Computed values

With r²SCAN+rVV10, we obtain for a short-circuited capacitor of tetragonal P4mm BaTiO$_{3}$ (001) between a SrO-terminated SrRuO$_{3}$(001) bottom electrode and a Pt(001) top electrode (17 cation planes, TiO$_{2}$-terminated, cubic perovskite SrRuO$_{3}$ and fcc Pt electrodes strained to the film, abrupt single-domain model, P down after spontaneous switching from P up) (remark: not checked against measurements; a band edge is near the Fermi level in r2SCAN+rVV10, so carriers may spill into the film) a normal component of the zero-field polarisation for the structure at the film's mid-thickness of 32.0 μC/cm².